Simulation summary

| crystal | symmetry | system | functional | result |
|---|---|---|---|---|
| baddeleyite-type TaNO | - | -0.8% isotropic strain within the (010) plane | r²SCAN+D3(BJ)-ATM+SOC | E(ε) − E(0) 2.206 meV/atom; average in-plane stress (tensile positive) -4.184 GPa |
| Hg3 Mg2 Se3 Te2 | R3m | -1.5% isotropic strain within the (0001) plane | PET-OMAD-S+D3(BJ) (machine-learned potential) | E(ε) − E(0) 3.090 meV/atom; average in-plane stress (tensile positive) -1.131 GPa |
| Ga3AlN4 | P-43m | +1.6% uniaxial strain along [001], other dimensions held | MACE-MPA-0 (machine-learned potential) | E(ε) − E(0) 2.103 meV/atom; uniaxial tensile stress (negative in compression) 3.709 GPa |
| Pb3CdSe4 | C2/m | -1.5% biaxial strain in the (010) plane | LDA | E(ε) − E(0) 3.853 meV/atom; average in-plane stress (tensile positive) -1.611 GPa |
| F2 Se1 Te1 Y2 | C2/m | biaxially strained by +1% in the (010) plane, cell otherwise fixed | LDA | E(ε) − E(0) 2.337 meV/atom; average in-plane stress (tensile positive) 1.704 GPa |
| Al4PAs3 | R3m | +2% biaxial strain in the (0001) plane, other dimensions held | MS-PBEl | E(ε) − E(0) 10.25 meV/atom; average in-plane stress (tensile positive) 3.495 GPa |
| At1 H4 N1 | Imm2 | -1% isotropic strain within the (001) plane | r2SCAN | E(ε) − E(0) 0.218 meV/atom; average in-plane stress (tensile positive) -0.206 GPa |
| Co1 H6 La1 | R-3m | -1% isotropic strain within the (0001) plane | PET-OMat-S (machine-learned potential) | E(ε) − E(0) 0.873 meV/atom; average in-plane stress (tensile positive) -1.661 GPa |